DFT results

Within DFT-r2SCAN, Hf2Ti2N4SO (space group Amm2) is found to have a mh* (harmonic average over directions) of 0.606 m_0 and a highest zone-center phonon frequency of the computed cell of 851.3 1/cm.
orthorhombic SnGeSeTe (space group Pmc2₁) was studied in optB88-vdW, where its mh* (harmonic average over directions) equals 0.693 m_0, its isotropic shear modulus μ (Hill approximation) equals 13.07 GPa, its E_VRH equals 32.79 GPa and its Poisson's ratio (Voigt–Reuss–Hill average) equals 0.255.
monoclinic MgCd₃S₃Se (space group Pm) was studied in DFT-r2SCAN, where its mh* (harmonic average over directions) equals 0.451 m_0.
Within DFT-PBEsol, Ba2YK5S6 (space group C2/m) is found to have a mh* (harmonic average over directions) of 2.083 m_0, an isotropic shear modulus μ (Hill approximation) of 6.88 GPa, an E_VRH of 18.30 GPa, a Poisson's ratio (Voigt–Reuss–Hill average) of 0.329 and a polycrystalline longitudinal sound velocity of 3.188 km s⁻¹.
Cs2ScInTe4 (space group C2) was studied in DFT (LDA), where its mh* (harmonic average over directions) equals 0.819 m_0.
orthorhombic Ga₃AlBAs₅ (space group Imm2) was studied in DFT-r2SCAN, where its mh* (harmonic average over directions) equals 0.168 m_0.
Within DFT-PBEsol, monoclinic BeCd₃Se₂Te₂ (space group C2) is found to have a mh* (harmonic average over directions) of 0.211 m_0, an isotropic shear modulus μ (Hill approximation) of 19.46 GPa, an E_VRH of 51.78 GPa, a highest zone-center phonon frequency of the computed cell of 466.2 1/cm, an energy relative to the composition-weighted average of Be₂SeTe and Cd₂SeTe in their I4̄2d forms of 15.89 meV per atom and a Poisson's ratio (Voigt–Reuss–Hill average) of 0.330.
rhombohedral NaScCu₂Cl₆ (space group R3̄) was studied in DFT-PBEsol (remark: doubtful), where its mh* (harmonic average over directions) equals 2.603 m_0.